DFT results

Calculations on PtAgCu2 (space group P2) with DFT-PBEsol yield a mean distance d_avg of the 12 nearest atoms from the Pt site of 2.694 Å.
Calculations on CoPtAl5 (space group Cm) with DFT-PBEsol yield a mean distance d_avg of the 12 nearest atoms from the Pt site of 2.760 Å.
With DFT-PBE, we obtain for Pt7Cu3 (space group C2) a mean distance d_avg of the 12 nearest atoms from the Pt site of 2.760 Å.
Calculations on Co3Pt2 (space group C2/m) with DFT-PBEsol yield a mean distance d_avg of the 12 nearest atoms from the Pt site of 2.613 Å.